Ir(CO)3 adsorbed on Ir(111) precovered with 6.2 CH3C per nm², 1.61 nm² cell; RPBE//rev-vdW-DF2 (remark: the same calculation in rev-vdW-DF2 missed its lab check on clean surfaces); formation energy (against Ir(s), CH4(g), H2O(g) and H2(g)): 6.42 eV